{"formula": "FeF2", "sg": "P31m", "xc": "GGA-PBE", "theoretical smallest direct band-gap energy E_g,dir [eV]": 0.70}
{"formula": "BaMg2F6", "sg": "P6_3/mcm", "xc": "r²SCAN", "theoretical smallest direct band-gap energy E_g,dir [eV]": 7.73}
{"formula": "LiCdI3", "sg": "P3m1", "xc": "HSE06+D3", "theoretical smallest direct band-gap energy E_g,dir [eV]": 3.14, "calculated density [g cm⁻³]": 5.11, "ΔE vs. competing phases [meV/atom]": 56}
{"formula": "K2Ta3Re3Se6", "sg": "P-6", "xc": "HSE", "theoretical smallest direct band-gap energy E_g,dir [eV]": 1.12}